First-principles data

- NH_ads on iridium (111): rev-vdW-DF2 d_min(N–Ir), adsorbate N to surface Ir 2.02 angstrom, N–H bond length in the adsorbate 1.02 angstrom